Computed values

According to r²SCAN+rVV10 with HSE06 band edges, Sr(0001) on top of CaUO$_{4}$(01-12) (remark: this method failed a lab check: a barrier's change between two metals on one substrate) has a Schottky barrier height for electrons of 0.54 eV and a Schottky barrier height for holes of 3.05 eV.